zinc-blende magnesium sulphide; HSE06 hybrid DFT; calculated band gap: 4.57 eV
Li2NiO3 (Immm); HSE06 hybrid DFT; calculated band gap: 0.00 eV
hexagonal K1 O6 P2 Sc1 (P63/mmc, No. 194); DD-r2SCANH; calculated band gap: 7.77 eV
cubic Ba2 O6 Pa1 Tm1 (Fm-3m, No. 225); HSE06 hybrid DFT (remark: 4f levels left out); calculated band gap: 5.53 eV
triclinic Ag1 F6 Tl1 (P-1, No. 2); HSE06 hybrid DFT; calculated band gap: 2.76 eV
orthorhombic O4 Pb1 Sc2 (Cmcm, No. 63); HSE06 hybrid DFT; calculated band gap: 3.59 eV
monoclinic Pd1 S1 Te1 (P21, No. 4); HSE06 hybrid DFT; calculated band gap: 1.22 eV
tetragonal F6 Li1 Mn2 (P42nm, No. 102); r2SCAN+U; calculated band gap: 1.08 eV